Calculations on TiLa3Sb5 (space group P6_3/mcm, #193) with r2SCAN+rVV10 yield a calculated E_gap of 0.00 eV.

Calculations on a TlCl3(101) slab (space group Pnnm, #58) with r2SCAN+rVV10 yield a specific surface energy of 0.25 J/m^2.

Calculations on SnS–10% SnSe solid solution with 10^17 cm⁻³ Li doping, grown at 400 °C (anion share 1) with HSE (33% exact exchange) defect energies in mass action yield a log₁₀ of the free-hole density n_h in cm⁻³ of 18.63 and a log₁₀ of the charge carried by compensating defects in e per cm³ of 12.12.

Calculations on an AlBeB(331) slab (space group F-43m, #216) with r2SCAN+rVV10 yield a specific surface energy of 2.04 J/m^2.